Computed values

LiGd₂MoO₆ [C2/m] by HSE06 → sizes of the largest moments within atomic spheres (Gd) 6.87 μB, sizes of the largest moments within atomic spheres (Mo) 0.49 μB
Sr₂FeNbO₆ (strontium iron niobate) [Fm3̄m] by HSE06 → sizes of the largest moments within atomic spheres (Fe) 4.05 μB